DFT results

LaAgAu3 (space group Imm2); HSE06; enthalpy of formation: -0.5 eV per atom